Computed values

wurtzite BAs, temperature: 300 | Boltzmann equation in r2SCAN | mean lattice thermal conductivity in r2SCAN at 300 K: 1073.3 W/(m K) | lattice thermal conductivity in its worst direction at 300 K by the Boltzmann equation in r2SCAN: 883.56 W/(m K) | ratio of the best direction's lattice thermal conductivity to the worst's at 300 K by the Boltzmann equation in r2SCAN: 1.32 | mean width of the phonons, as a share of their frequency, at 300 K by the Boltzmann equation in r2SCAN: 0.03 % | share of the lattice thermal conductivity that is tunnelling between modes at 300 K by the Boltzmann equation in r2SCAN: 0.00 %; vs experiment: BAs (F-43m): thermal conductivity = 1000 W/(m K)
PtI$_{2}$ [Pnnm], temperature: 600, bands: hse06, carriers: electrons, doping: 19 | AMSET without the carriers' screening of phonons (r2SCAN's bands fitted to HSE06's, with spin-orbit coupling) | rate at which polar phonons scatter electrons in the pure crystal at 600 K: 126.6 per ps | Seebeck coefficient with 10¹⁹ electrons per cm³ at 600 K by AMSET: -599 μV/K
SrLaBiTe [P4/mmm], temperature: 300 | Boltzmann equation in the hybrid HSE06 | mean lattice thermal conductivity at 300 K by the Boltzmann equation in HSE06: 8.14 W/(m K) | lattice thermal conductivity in its worst direction at 300 K by the Boltzmann equation in HSE06: 7.52 W/(m K) | ratio of the best direction's lattice thermal conductivity to the worst's at 300 K by the Boltzmann equation in HSE06: 1.12 | mean width of the phonons, as a share of their frequency, at 300 K by the Boltzmann equation in HSE06: 0.92 % | share of the lattice thermal conductivity that is tunnelling between modes at 300 K by the Boltzmann equation in HSE06: 0.76 %
NbBO4 [I41/amd] | PBEsol, Reuss's bound at 300 K | Reuss bulk modulus at 300 K by PBEsol: 258.2 GPa
ThRu3B [Pm-3m] | r²SCAN | formation energy: -0.51 eV per atom
BeB$_{2}$S$_{4}$ [I-4] | HSE06 | magnetic moment: 0.00 μB per atom
LiZnBS3 [Cc] | r2SCAN, of the electrons alone, at long wavelengths | birefringence: 0.149 | refractive index: 2.205
TcAlGe [P4/nmm] | r²SCAN | density: 7.68 g/cm³ | energy above competing phases: 34 meV/atom | cohesive energy: 5.00 eV/atom
Y3Te2Se2 [Cmmm] | r2SCAN+rVV10 | formation energy: -1.92 eV per atom
Ga2SiPo [I-42d] | r2SCAN+rVV10 | bulk modulus: 56 GPa
HfNb [Pm-3m] | r²SCAN | magnetic moment: 0.00 μB per atom
Al4SiTe4 [I-4], (110) surface | r²SCAN | surface energy: 0.40 J/m²
CsCl-type LiAg | r²SCAN | bulk modulus: 47 GPa
SbTe$_{2}$ [P-3m1] | G0W0@r2SCAN | lifetime of electrons at 2 eV by G0W0: 9.6 fs | inelastic mean free path of electrons at 2 eV by G0W0: 10.5 nm | inelastic mean free path of electrons at 5 eV by G0W0: 3.0 nm | lifetime of holes at 2 eV by G0W0: 6.1 fs | inelastic mean free path of holes at 2 eV by G0W0: 7.1 nm
LiAgCdSnSe$_{4}$ [Pc], temperature: 300 | r²SCAN | lattice thermal conductivity in its best direction at 300 K by the Boltzmann equation in r2SCAN: 1.33 W/(m K) | mean lattice thermal conductivity with one isotope of each element at 300 K by the Boltzmann equation in r2SCAN: 1.22 W/(m K) | share of the heat-carrying phonons' scattering that is by four-phonon collisions in r2SCAN at 300 K: 28 % | free path beyond which half of the heat is carried at 300 K by the Boltzmann equation in r2SCAN: 78.2 nm | lattice thermal conductivity along a at 300 K by the Boltzmann equation in r2SCAN: 1.24 W/(m K) | lattice thermal conductivity along b at 300 K by the Boltzmann equation in r2SCAN: 1.07 W/(m K)
LiNiAsO$_{4}$ [Imma] | r2SCAN+U | largest atomic moment: 1.70 μB | magnetisation: 0.00 T | lead of parallel spins over the best other order: -11 meV per magnetic atom
Hf2CO [R-3m] | r²SCAN | bulk modulus: 221 GPa
ThNb$_{3}$O$_{6}$ [P6$_{3}$22], (10-10)-oriented surface | r²SCAN | work function: 3.11 eV
VO [Pmmn], temperature: 300 | r2SCAN+U (remark: without scattering by spins) | lattice thermal conductivity in its best direction at 300 K by the Boltzmann equation in r2SCAN+U: 70.02 W/(m K) | mean lattice thermal conductivity with one isotope of each element at 300 K by the Boltzmann equation in r2SCAN+U: 59.81 W/(m K) | lattice thermal conductivity along a at 300 K by the Boltzmann equation in r2SCAN+U: 70.02 W/(m K) | lattice thermal conductivity along b at 300 K by the Boltzmann equation in r2SCAN+U: 57.47 W/(m K) | lattice thermal conductivity along c at 300 K by the Boltzmann equation in r2SCAN+U: 51.81 W/(m K)
CoMoTe$_{4}$ [P6$_{3}$/mmc] | r²SCAN | phonon-limited resistivity at 300 K: 205.6 μΩ cm
Tb4Hf3O12 [P-1], (1-20) surface | r²SCAN | surface energy: 1.17 J/m²
Sc2PtAuSnSb [Pmm2] | HSE06 | formation energy: -1.09 eV per atom
PbSb2Te4 [R-3m] | r2SCAN+rVV10 | bulk modulus: 33 GPa
LiHoS$_{2}$ [R-3m] | r2SCAN+rVV10 | volume: 19.8 Å³ per atom